According to HSE, Cd3S3TeZn (No. 156) has a calculated direct band gap of 0.624 eV.

According to DFT-LDA, SrRuCoO6 (P-31m) has a magnetization M of 0.19 μB/atom.

At the MACE-MPA-0 (machine-learned potential) level, B1 tantalum carbide (+0.8% (001) biaxial strain) shows a minimum optical phonon frequency ω_min at the Γ point (imaginary modes negative) of 419.0 1/cm.

According to PET-MAD-S 1.6 (machine-learned potential), Al4CaPt6Sr (No. 191) (remark: without LO-TO splitting) has an ω_max(Γ) of 434 1/cm.

At the PET-OMat-S (machine-learned potential) level, In2LuNi (No. 63) shows a ΔH_f of -0.41 eV atom⁻¹.

At the vdW-DF level, Hf2TaSe6 (R-3) shows a DOS near E_F (about ±0.2 eV) of 0.435 states/eV per atom.

At the HISS level, WCo2 (C2/m) shows an atomic volume of 11.6 Å³/atom.

According to SevenNet-l3i5 (machine-learned potential), AlNiO6Sc2 (No. 146) has an atomic volume of 10.5 Å³/atom.

According to r²SCAN-L, WC-type zirconium monotelluride (-2.4% strain applied along the [11-20] axis) has a DOS near E_F (about ±0.2 eV) of 0.152 states/eV per atom, a Fermi-surface average of v_F of 2.730 10⁵ m/s, a strain energy per atom of 4.404 meV atom⁻¹ and a uniaxial stress (tension positive) of -2.465 GPa.

At the v2-sregTM level, CdCoF5 (No. 71) shows a largest atomic spin magnetic moment of 3.214 Bohr magnetons.

At the BEEF-vdW level, cesium cyanide (CsCN) (No. 160) shows an average electron effective mass of 0.80 m_0.

According to r²SCAN+rVV10, CH4Bi2O (No. 113) (at 3 GPa) has an atomic volume of 18.0 Å³/atom.